DFT results

amorphous InGaZnO4 of low density (4.75 g/cm³), O atom (neighbours Ga at 1.85 Å (which has 5 O), Ga at 1.90 Å (5 O), Ga at 1.91 Å (5 O)), defect-free, quenched sample 5, 1 eV broadening, energy scale calibrated to ZnO's measured peak; LAK with a full core hole on r2SCAN geometries (remark: not checked against measurements; a learned potential made the glass); peak cross-section of the O K-edge absorption (1st of 3 peaks): 1.23 Mb; peak cross-section of the O K-edge absorption (2nd of 3 peaks): 0.91 Mb; peak cross-section of the O K-edge absorption (3rd of 3 peaks): 0.47 Mb
amorphous In₂O₃ (a-In₂O₃), O atom (neighbours In at 2.06 Å (which has 5 O), In at 2.12 Å (6 O), In at 2.35 Å (6 O)), defect-free quenched configuration #5, spectral broadening 1 eV, measured ZnO peak used as the energy calibration standard; r2SCAN with a full core hole (remark: not checked against measurements; a learned potential made the glass); peak cross-section of the O K-edge absorption (1st of 3 peaks): 0.81 Mb; peak cross-section of the O K-edge absorption (2nd of 3 peaks): 0.62 Mb; peak cross-section of the O K-edge absorption (3rd of 3 peaks): 0.78 Mb
amorphous indium gallium zinc oxide with an atomic ratio of In:Ga:Zn = 2:1:2, O atom (neighbours Ga at 1.97 Å (which has 5 O), In at 2.13 Å (7 O), In at 2.17 Å (5 O), Zn at 2.40 Å (5 O)), defect-free quenched configuration #5, spectral broadening 1 eV, measured ZnO peak used as the energy calibration standard; LAK with a full core hole on r2SCAN geometries (remark: not checked against measurements; a learned potential made the glass); peak cross-section of the O K-edge absorption (1st of 2 peaks): 0.99 Mb; peak cross-section of the O K-edge absorption (2nd of 2 peaks): 1.04 Mb
amorphous indium gallium zinc oxide with an atomic ratio of In:Ga:Zn = 2:3:1, O atom (neighbours Ga at 2.01 Å (which has 5 O), Ga at 2.03 Å (5 O), In at 2.10 Å (5 O), In at 2.39 Å (6 O)), defect-free quenched configuration #8, spectral broadening 1 eV, measured ZnO peak used as the energy calibration standard; LAK with a full core hole on r2SCAN geometries (remark: not checked against measurements; a learned potential made the glass); peak cross-section of the O K-edge absorption (1st of 4 peaks): 1.19 Mb; peak cross-section of the O K-edge absorption (2nd of 4 peaks): 0.71 Mb; peak cross-section of the O K-edge absorption (3rd of 4 peaks): 0.63 Mb; peak cross-section of the O K-edge absorption (4th of 4 peaks): 0.40 Mb
amorphous ternary oxide containing indium and gallium in a mole ratio of 1 to 2, O atom (neighbours Ga at 1.83 Å (which has 4 O), Ga at 1.87 Å (5 O), In at 2.16 Å (6 O)), defect-free quenched configuration #5, spectral broadening 1 eV, measured ZnO peak used as the energy calibration standard; r2SCAN with a full core hole (remark: not checked against measurements; a learned potential made the glass); peak cross-section of the O K-edge absorption (1st of 3 peaks): 1.24 Mb; peak cross-section of the O K-edge absorption (2nd of 3 peaks): 0.94 Mb; peak cross-section of the O K-edge absorption (3rd of 3 peaks): 0.67 Mb
amorphous In-Ga-Zn oxide (In:Ga:Zn = 1:4:1), O atom (neighbours Ga at 1.81 Å (which has 4 O), Ga at 1.94 Å (6 O), Ga at 1.98 Å (5 O)), defect-free, quenched sample 1, 1 eV broadening, energy scale calibrated to ZnO's measured peak; r2SCAN with a full core hole (remark: not checked against measurements; a learned potential made the glass); peak cross-section of the O K-edge absorption (1st of 3 peaks): 1.10 Mb; peak cross-section of the O K-edge absorption (2nd of 3 peaks): 0.89 Mb; peak cross-section of the O K-edge absorption (3rd of 3 peaks): 0.73 Mb
amorphous indium gallium zinc oxide with an atomic ratio of In:Ga:Zn = 2:1:1, O atom (of a hydroxyl; neighbours Zn at 2.00 Å (which has 4 O), In at 2.26 Å (5 O), In at 2.40 Å (5 O); H at 0.983 Å; 0.98 Å from the defect) at interstitial H (charge +1; as a hydroxyl; nearest metals Zn at 2.6 Å, In at 2.7 Å, In at 3.0 Å, In at 3.0 Å and In at 3.0 Å), broadening of 1 eV, energy axis shifted so the ZnO peak matches experiment; LAK with a full core hole on r2SCAN geometries (remark: not checked against measurements; a learned potential made the glass; includes a lasting rearrangement of the glass); peak cross-section of the O K-edge absorption (the only peak): 1.49 Mb
amorphous ternary oxide containing gallium and zinc in a mole ratio of 1 to 5, O atom (neighbours Zn at 1.94 Å (which has 4 O), Zn at 1.96 Å (4 O), Zn at 1.97 Å (4 O), Zn at 1.99 Å (4 O)), defect-free quenched configuration #7, spectral broadening 1 eV, measured ZnO peak used as the energy calibration standard; r2SCAN with a full core hole (remark: not checked against measurements; a learned potential made the glass); peak cross-section of the O K-edge absorption (1st of 2 peaks): 1.30 Mb; peak cross-section of the O K-edge absorption (2nd of 2 peaks): 0.53 Mb
amorphous Ga-Zn oxide (Ga:Zn = 1:2), O atom (neighbours Ga at 1.86 Å (which has 4 O), Zn at 2.02 Å (3 O), Zn at 2.03 Å (5 O), Zn at 2.15 Å (4 O); 2.67 Å from the defect) at an O vacancy (charge 0; the missing O was bonded to 1 Ga and 3 Zn; nearest metals Zn at 1.5 Å, Ga at 1.7 Å, Zn at 2.2 Å, Zn at 2.2 Å and Zn at 3.3 Å), 1 eV broadening, energy scale calibrated to ZnO's measured peak; r2SCAN with a full core hole (remark: not checked against measurements; a learned potential made the glass); peak cross-section of the O K-edge absorption (1st of 3 peaks): 0.97 Mb; peak cross-section of the O K-edge absorption (2nd of 3 peaks): 1.03 Mb; peak cross-section of the O K-edge absorption (3rd of 3 peaks): 0.85 Mb
amorphous indium gallium zinc oxide with an atomic ratio of In:Ga:Zn = 3:1:1, O atom (neighbours Zn at 1.93 Å (which has 4 O), In at 2.10 Å (5 O), In at 2.18 Å (6 O), In at 2.22 Å (6 O)), defect-free quenched configuration #5, spectral broadening 1 eV, measured ZnO peak used as the energy calibration standard; LAK with a full core hole on r2SCAN geometries (remark: not checked against measurements; a learned potential made the glass); peak cross-section of the O K-edge absorption (1st of 3 peaks): 1.09 Mb; peak cross-section of the O K-edge absorption (2nd of 3 peaks): 0.78 Mb; peak cross-section of the O K-edge absorption (3rd of 3 peaks): 0.74 Mb
amorphous Ga-Zn oxide (Ga:Zn = 1:1), O atom (of a hydroxyl; neighbours Ga at 1.93 Å (which has 5 O), Zn at 2.02 Å (5 O), Zn at 2.14 Å (4 O); H at 0.983 Å; 0.98 Å from the defect) at interstitial H (charge +1; as a hydroxyl; nearest metals Zn at 2.3 Å, Ga at 2.6 Å, Ga at 2.6 Å, Zn at 2.6 Å and Zn at 2.7 Å), 1 eV broadening, energy scale calibrated to ZnO's measured peak; LAK with a full core hole on r2SCAN geometries (remark: not checked against measurements; a learned potential made the glass); peak cross-section of the O K-edge absorption (1st of 2 peaks): 1.09 Mb; peak cross-section of the O K-edge absorption (2nd of 2 peaks): 1.36 Mb
amorphous Ga-Zn oxide (Ga:Zn = 2:1), O atom (neighbours Ga at 1.87 Å (which has 4 O), Ga at 1.90 Å (4 O), Ga at 1.91 Å (4 O); 2.51 Å from the defect) at an O vacancy (charge 0; the missing O was bonded to 2 Ga and 1 Zn; nearest metals Ga at 1.6 Å, Zn at 1.8 Å, Ga at 2.3 Å, Ga at 2.5 Å and Zn at 3.4 Å), 1 eV broadening, energy scale calibrated to ZnO's measured peak; LAK with a full core hole on r2SCAN geometries (remark: not checked against measurements; a learned potential made the glass); peak cross-section of the O K-edge absorption (1st of 2 peaks): 1.45 Mb; peak cross-section of the O K-edge absorption (2nd of 2 peaks): 0.98 Mb
amorphous indium gallium zinc oxide with an atomic ratio of In:Ga:Zn = 3:2:1, O atom (neighbours Ga at 1.81 Å (which has 4 O), In at 2.07 Å (5 O), In at 2.13 Å (6 O); 3.73 Å from the defect) at an O vacancy (charge 0; the missing O was bonded to 2 In, 1 Ga and 1 Zn; nearest metals Ga at 1.5 Å, In at 2.1 Å, In at 2.6 Å, Zn at 2.9 Å and Zn at 3.0 Å), broadening of 1 eV, energy axis shifted so the ZnO peak matches experiment; LAK with a full core hole on r2SCAN geometries (remark: not checked against measurements; a learned potential made the glass); peak cross-section of the O K-edge absorption (1st of 2 peaks): 0.79 Mb; peak cross-section of the O K-edge absorption (2nd of 2 peaks): 0.69 Mb
amorphous In-Ga-Zn oxide (In:Ga:Zn = 1:1:2), O atom (neighbours Ga at 1.87 Å (which has 4 O), Zn at 2.00 Å (4 O), In at 2.04 Å (4 O); 2.48 Å from the defect) at an O vacancy (charge +2; the missing O was bonded to 1 In, 1 Ga and 1 Zn; nearest metals In at 2.2 Å, Ga at 2.3 Å, Zn at 2.4 Å, Zn at 3.2 Å and Zn at 3.3 Å), 1 eV broadening, energy scale calibrated to ZnO's measured peak; r2SCAN with half a core hole (remark: not checked against measurements; a learned potential made the glass); peak cross-section of the O K-edge absorption (1st of 3 peaks): 0.45 Mb; peak cross-section of the O K-edge absorption (2nd of 3 peaks): 1.14 Mb; peak cross-section of the O K-edge absorption (3rd of 3 peaks): 0.47 Mb
amorphous ternary oxide containing indium and gallium in a mole ratio of 2 to 1, O atom (of a hydroxyl; neighbours In at 2.15 Å (which has 6 O), In at 2.16 Å (6 O); H at 0.969 Å; 0.97 Å from the defect) at interstitial H (charge +1; as a hydroxyl; nearest metals In at 2.5 Å, In at 2.6 Å, In at 2.8 Å, Ga at 2.9 Å and In at 3.0 Å), broadening of 1 eV, energy axis shifted so the ZnO peak matches experiment; LAK with a full core hole on r2SCAN geometries (remark: not checked against measurements; a learned potential made the glass; includes a lasting rearrangement of the glass); peak cross-section of the O K-edge absorption (1st of 3 peaks): 1.35 Mb; peak cross-section of the O K-edge absorption (2nd of 3 peaks): 0.67 Mb; peak cross-section of the O K-edge absorption (3rd of 3 peaks): 0.45 Mb
amorphous In-Zn oxide (In:Zn = 5:1), O atom (of a hydroxyl; neighbours In at 2.18 Å (which has 6 O), In at 2.29 Å (6 O), In at 2.56 Å (6 O); H at 0.975 Å; 0.97 Å from the defect) at interstitial H (charge +1; as a hydroxyl; nearest metals Zn at 2.5 Å, In at 2.6 Å, In at 2.7 Å, In at 2.9 Å and In at 3.1 Å), 1 eV broadening, energy scale calibrated to ZnO's measured peak; r2SCAN with half a core hole (remark: not checked against measurements; a learned potential made the glass); peak cross-section of the O K-edge absorption (1st of 3 peaks): 0.81 Mb; peak cross-section of the O K-edge absorption (2nd of 3 peaks): 1.48 Mb; peak cross-section of the O K-edge absorption (3rd of 3 peaks): 0.58 Mb
amorphous indium gallium zinc oxide with an atomic ratio of In:Ga:Zn = 1:1:4, O atom (of a hydroxyl; neighbours Zn at 2.03 Å (which has 4 O), Zn at 2.12 Å (5 O), In at 2.14 Å (5 O); H at 0.995 Å; 1.0 Å from the defect) at interstitial H (charge +1; as a hydroxyl; nearest metals Zn at 2.4 Å, Zn at 2.4 Å, Zn at 2.4 Å, Zn at 2.6 Å and In at 2.7 Å), broadening of 1 eV, energy axis shifted so the ZnO peak matches experiment; r2SCAN with half a core hole (remark: not checked against measurements; a learned potential made the glass; includes a lasting rearrangement of the glass); peak cross-section of the O K-edge absorption (1st of 2 peaks): 1.44 Mb; peak cross-section of the O K-edge absorption (2nd of 2 peaks): 0.60 Mb
amorphous indium gallium zinc oxide with an atomic ratio of In:Ga:Zn = 2:1:3, O atom (neighbours Zn at 1.92 Å (which has 4 O), In at 2.04 Å (5 O), In at 2.06 Å (6 O)), defect-free quenched configuration #1, spectral broadening 1 eV, measured ZnO peak used as the energy calibration standard; LAK with a full core hole on r2SCAN geometries (remark: not checked against measurements; a learned potential made the glass); peak cross-section of the O K-edge absorption (1st of 3 peaks): 0.66 Mb; peak cross-section of the O K-edge absorption (2nd of 3 peaks): 0.66 Mb; peak cross-section of the O K-edge absorption (3rd of 3 peaks): 0.91 Mb
amorphous ternary oxide containing indium and zinc in a mole ratio of 1 to 5, O atom (neighbours Zn at 1.90 Å (which has 3 O), Zn at 1.94 Å (4 O), Zn at 1.98 Å (4 O), Zn at 2.03 Å (4 O); 3.02 Å from the defect) at an O vacancy (charge 0; the missing O was bonded to 1 In and 3 Zn; nearest metals In at 2.1 Å, Zn at 2.2 Å, Zn at 2.5 Å, Zn at 2.7 Å and Zn at 3.1 Å), broadening of 1 eV, energy axis shifted so the ZnO peak matches experiment; LAK with a full core hole on r2SCAN geometries (remark: not checked against measurements; a learned potential made the glass; it may ionize in a larger cell); peak cross-section of the O K-edge absorption (1st of 2 peaks): 0.64 Mb; peak cross-section of the O K-edge absorption (2nd of 2 peaks): 1.04 Mb
amorphous ternary oxide containing indium and gallium in a mole ratio of 1 to 1, O atom (neighbours Ga at 1.77 Å (which has 4 O), Ga at 1.79 Å (4 O)), defect-free quenched configuration #8, spectral broadening 1 eV, measured ZnO peak used as the energy calibration standard; r2SCAN with a full core hole (remark: not checked against measurements; a learned potential made the glass); peak cross-section of the O K-edge absorption (1st of 2 peaks): 0.89 Mb; peak cross-section of the O K-edge absorption (2nd of 2 peaks): 0.68 Mb
amorphous indium gallium zinc oxide with an atomic ratio of In:Ga:Zn = 3:1:2, O atom (neighbours In at 2.08 Å (which has 5 O), In at 2.11 Å (4 O), In at 2.15 Å (5 O); 2.4 Å from the defect) at an O vacancy (charge 0; the missing O was bonded to 4 In; nearest metals In at 1.7 Å, In at 2.1 Å, In at 2.2 Å, In at 2.4 Å and Ga at 3.4 Å), broadening of 1 eV, energy axis shifted so the ZnO peak matches experiment; r2SCAN with a full core hole (remark: not checked against measurements; a learned potential made the glass; includes a lasting rearrangement of the glass); peak cross-section of the O K-edge absorption (1st of 4 peaks): 0.70 Mb; peak cross-section of the O K-edge absorption (2nd of 4 peaks): 0.72 Mb; peak cross-section of the O K-edge absorption (3rd of 4 peaks): 0.74 Mb; peak cross-section of the O K-edge absorption (4th of 4 peaks): 0.42 Mb
amorphous ternary oxide containing indium and gallium in a mole ratio of 1 to 5, O atom (neighbours Ga at 1.82 Å (which has 5 O), Ga at 1.89 Å (5 O), Ga at 1.92 Å (5 O)), defect-free quenched configuration #7, spectral broadening 1 eV, measured ZnO peak used as the energy calibration standard; r2SCAN with a full core hole (remark: not checked against measurements; a learned potential made the glass); peak cross-section of the O K-edge absorption (1st of 3 peaks): 0.87 Mb; peak cross-section of the O K-edge absorption (2nd of 3 peaks): 0.88 Mb; peak cross-section of the O K-edge absorption (3rd of 3 peaks): 0.85 Mb
amorphous indium gallium zinc oxide with an atomic ratio of In:Ga:Zn = 4:2:3, O atom (neighbours In at 2.06 Å (which has 5 O), In at 2.17 Å (6 O), Zn at 2.17 Å (5 O), In at 2.18 Å (6 O)), defect-free quenched configuration #6, spectral broadening 1 eV, measured ZnO peak used as the energy calibration standard; r2SCAN with half a core hole (remark: not checked against measurements; a learned potential made the glass); peak cross-section of the O K-edge absorption (1st of 3 peaks): 1.23 Mb; peak cross-section of the O K-edge absorption (2nd of 3 peaks): 0.77 Mb; peak cross-section of the O K-edge absorption (3rd of 3 peaks): 0.79 Mb
amorphous indium gallium zinc oxide with an atomic ratio of In:Ga:Zn = 5:1:6, O atom (neighbours In at 2.09 Å (which has 5 O), Zn at 2.15 Å (4 O), Zn at 2.16 Å (5 O), In at 2.26 Å (6 O)), defect-free quenched configuration #5, spectral broadening 1 eV, measured ZnO peak used as the energy calibration standard; r2SCAN with a full core hole (remark: not checked against measurements; a learned potential made the glass); peak cross-section of the O K-edge absorption (1st of 4 peaks): 1.02 Mb; peak cross-section of the O K-edge absorption (2nd of 4 peaks): 0.70 Mb; peak cross-section of the O K-edge absorption (3rd of 4 peaks): 0.66 Mb; peak cross-section of the O K-edge absorption (4th of 4 peaks): 0.42 Mb
amorphous indium gallium zinc oxide with an atomic ratio of In:Ga:Zn = 1:3:6, O atom (neighbours Ga at 1.81 Å (which has 4 O), Zn at 1.92 Å (4 O), Zn at 1.97 Å (4 O)), defect-free quenched configuration #8, spectral broadening 1 eV, measured ZnO peak used as the energy calibration standard; r2SCAN with a full core hole (remark: not checked against measurements; a learned potential made the glass); peak cross-section of the O K-edge absorption (1st of 4 peaks): 0.98 Mb; peak cross-section of the O K-edge absorption (2nd of 4 peaks): 1.14 Mb; peak cross-section of the O K-edge absorption (3rd of 4 peaks): 0.40 Mb; peak cross-section of the O K-edge absorption (4th of 4 peaks): 0.40 Mb
amorphous indium gallium zinc oxide with an atomic ratio of In:Ga:Zn = 1:3:2, O atom (neighbours In at 2.05 Å (which has 5 O), In at 2.08 Å (5 O), Zn at 2.22 Å (5 O)), defect-free quenched configuration #7, spectral broadening 1 eV, measured ZnO peak used as the energy calibration standard; r2SCAN with half a core hole (remark: not checked against measurements; a learned potential made the glass); peak cross-section of the O K-edge absorption (1st of 2 peaks): 0.83 Mb; peak cross-section of the O K-edge absorption (2nd of 2 peaks): 0.92 Mb
amorphous ternary oxide containing indium and gallium in a mole ratio of 3 to 1, O atom (neighbours Ga at 2.02 Å (which has 5 O), In at 2.19 Å (5 O), In at 2.30 Å (6 O), In at 2.37 Å (6 O)), defect-free quenched configuration #6, spectral broadening 1 eV, measured ZnO peak used as the energy calibration standard; r2SCAN with half a core hole (remark: not checked against measurements; a learned potential made the glass); peak cross-section of the O K-edge absorption (1st of 4 peaks): 1.26 Mb; peak cross-section of the O K-edge absorption (2nd of 4 peaks): 0.87 Mb; peak cross-section of the O K-edge absorption (3rd of 4 peaks): 0.62 Mb; peak cross-section of the O K-edge absorption (4th of 4 peaks): 0.53 Mb
amorphous Ga-Zn oxide (Ga:Zn = 5:1), O atom (neighbours Ga at 1.89 Å (which has 5 O), Ga at 1.96 Å (6 O), Ga at 1.98 Å (5 O), Ga at 2.04 Å (5 O)), defect-free, quenched sample 8, 1 eV broadening, energy scale calibrated to ZnO's measured peak; r2SCAN with half a core hole (remark: not checked against measurements; a learned potential made the glass); peak cross-section of the O K-edge absorption (1st of 3 peaks): 1.57 Mb; peak cross-section of the O K-edge absorption (2nd of 3 peaks): 1.03 Mb; peak cross-section of the O K-edge absorption (3rd of 3 peaks): 0.86 Mb
amorphous indium gallium zinc oxide with an atomic ratio of In:Ga:Zn = 5:1:3, O atom (of a hydroxyl; neighbours Zn at 2.10 Å (which has 5 O), In at 2.16 Å (6 O), In at 2.23 Å (5 O); H at 0.977 Å; 0.98 Å from the defect) at interstitial H (charge +1; as a hydroxyl; nearest metals Zn at 2.4 Å, Zn at 2.5 Å, Zn at 2.5 Å, In at 2.6 Å and In at 2.7 Å), broadening of 1 eV, energy axis shifted so the ZnO peak matches experiment; r2SCAN with half a core hole (remark: not checked against measurements; a learned potential made the glass; the structure isn't a minimum in HSE06; includes a lasting rearrangement of the glass); peak cross-section of the O K-edge absorption (1st of 3 peaks): 0.94 Mb; peak cross-section of the O K-edge absorption (2nd of 3 peaks): 1.07 Mb; peak cross-section of the O K-edge absorption (3rd of 3 peaks): 0.98 Mb
amorphous Ga₂O₃ (a-Ga₂O₃), mean spectrum of 8 random O atoms, defect-free quenched configuration #7, spectral broadening 1 eV, measured ZnO peak used as the energy calibration standard; LAK with a full core hole on r2SCAN geometries (remark: not checked against measurements; a learned potential made the glass); peak cross-section of the O K-edge absorption (1st of 2 peaks): 1.05 Mb; peak cross-section of the O K-edge absorption (2nd of 2 peaks): 0.77 Mb
amorphous indium gallium zinc oxide with an atomic ratio of In:Ga:Zn = 2:2:1, O atom (neighbours Ga at 1.84 Å (which has 4 O), Zn at 1.92 Å (4 O), In at 2.20 Å (6 O)), defect-free quenched configuration #7, spectral broadening 1 eV, measured ZnO peak used as the energy calibration standard; r2SCAN with half a core hole (remark: not checked against measurements; a learned potential made the glass); peak cross-section of the O K-edge absorption (1st of 4 peaks): 0.94 Mb; peak cross-section of the O K-edge absorption (2nd of 4 peaks): 0.98 Mb; peak cross-section of the O K-edge absorption (3rd of 4 peaks): 0.90 Mb; peak cross-section of the O K-edge absorption (4th of 4 peaks): 0.60 Mb
amorphous indium gallium zinc oxide with an atomic ratio of In:Ga:Zn = 1:2:1, O atom (neighbours Ga at 1.88 Å (which has 4 O), Zn at 2.00 Å (4 O), Zn at 2.06 Å (4 O), In at 2.37 Å (7 O)), defect-free quenched configuration #5, spectral broadening 1 eV, measured ZnO peak used as the energy calibration standard; r2SCAN with a full core hole (remark: not checked against measurements; a learned potential made the glass); peak cross-section of the O K-edge absorption (1st of 3 peaks): 1.12 Mb; peak cross-section of the O K-edge absorption (2nd of 3 peaks): 1.17 Mb; peak cross-section of the O K-edge absorption (3rd of 3 peaks): 0.40 Mb